{"compound": "amorphous SiO2 surface model (OH coverage = 4.1 nm⁻²)", "system": "gain peak (mostly the umbrella of CH3 bonded to Si) in the infrared difference spectrum (after less before, reacting groups only, field normal to the surface, 20 cm-1 line width) of the step O-H* + SiMe3Cl → O-SiMe2Cl* + CH4, cell covering 1.5 square nanometres", "method": "r2SCAN+rVV10", "remark": "not checked against measurements; one small patch, and a learned potential made the glass; the product may have lower forms", "IR intensity gain per cell, expressed as a single line of equal peak height [km/mol]": 24}
{"compound": "clean (2 × 1) Si(001) surface", "system": "gain peak (mostly the Si-H stretch of SiH bonded to three Si) in the infrared difference spectrum (after less before, reacting groups only, field normal to the surface, 20 cm-1 line width) of the step SiH4(g) → SiH3* + H* (at neighbouring atoms of two dimers in one row (bare Si and bare Ge)), cell covering 2.4 square nanometres", "method": "r2SCAN+rVV10", "remark": "not checked against measurements; this method's intensities are noisy on Si and Ge, and weak ones by twofold or more; the product may have lower forms", "IR intensity gain per cell, expressed as a single line of equal peak height [km/mol]": 8.8}